Simulation summary

r2SCAN+rVV10 gives ε-FeSi-type nickel monosilicide a D(E) averaged from about 0.4 eV below to about 0.4 eV above EF of 0.320 states/eV per atom.
HSE06 gives Hf on the In site (HfIn) in phi-AgIn2 in #140 (on 1 of 16 sublattice sites) a D(E) averaged from about 0.4 eV below to about 0.4 eV above EF of 0.365 states/eV per atom.
HSE06 gives Ni4AgPdSn8 in #12 a D(E) averaged from about 0.4 eV below to about 0.4 eV above EF of 0.277 states/eV per atom and an excess enthalpy over a mechanical mixture of R-3m Ni2AgSn4 and R-3m Ni2PdSn4 of -0.184 meV per atom.
OFR2 gives A15 Ta3Au a D(E) averaged from about 0.4 eV below to about 0.4 eV above EF of 1.118 states/eV per atom.